First-principles data

## PbSb2Te4 [#166], CB electrons
HSE06+SOC results
Seebeck coefficient S at T = 900 K and doping concentration 1e+18 cm⁻³: -17 μV/K
Seebeck coefficient S at T = 900 K and doping concentration 1e+19 cm⁻³: -132 μV/K
Seebeck coefficient S at T = 900 K and doping concentration 1e+20 cm⁻³: -155 μV/K